First-principles data

r2SCAN, from the elastic constants gives PtPdNd2O5 (space group P4_1) a longitudinal sound speed of a polycrystal of 5.11 km/s, a shear sound speed of a polycrystal of 2.59 km/s and a Debye temperature from the elastic constants of 360 K.